{"compound": "Zr₂Au", "space_group": "No. 139", "system": "(101) surface, top layer Zr, then Zr", "method": "r2SCAN", "E_vac − EF [eV]": 3.56}
{"compound": "Ba2HfO4", "space_group": "I4/mmm", "system": "F on O's site, site 4e at 0 0 0.16", "method": "r2SCAN with HSE06 band edges", "(+/0) charge transition level above the VBM [eV]": 4.84, "(+/0) charge transition level below the CBM [eV]": 0.01}
{"compound": "FePdTeO₆", "space_group": "No. 102", "system": "(100) surface, top layer O, then 2 O", "method": "r2SCAN", "atom-projected moment m of the Pd atoms closest to the surface [μ_B]": 0.42, "atom-projected moment m of the Fe atoms closest to the surface [μ_B]": 3.53}
{"compound": "HfZrO4", "space_group": "Pc", "system": "Sc on Hf's site next to Sr on Hf's site, an ordered alloy", "method": "HSE06", "remark": "the host may rearrange around Sc_Hf–Sr_Hf(+1); the host may rearrange around Sr_Hf(+1)", "association energy for Sc_Hf[0] + Sr_Hf[+] → (Sc_Hf-Sr_Hf)[+] (> 0 is attractive) [eV]": 0.68}
{"compound": "K₂Na(NH₂)₃", "space_group": "No. 84", "system": "(001) surface, top layer half a plane of K, then 2 H, from the bulk band edges", "method": "HSE06", "ionization potential [eV]": 4.62}
{"compound": "SnP₄O₁₁", "space_group": "No. 64", "system": "(010) surface, top layer Sn, then 2 O", "method": "r2SCAN", "perpendicular relaxation of the outermost tin atoms away from the slab's central plane [Å]": -0.43}
{"compound": "CdZn₄Se₅", "space_group": "No. 119", "system": "Li_Cd, in the growth that favours it most", "method": "r2SCAN with HSE06 band edges", "remark": "further charges may be stable", "formation energy with the Fermi level at midgap [eV]": -0.08}
{"compound": "m-LaVO₄", "system": "Hᵢ", "method": "r2SCAN with HSE06 band edges", "emission bandwidth at 300 K for hole capture by a center of charge 0 [eV]": 0.73}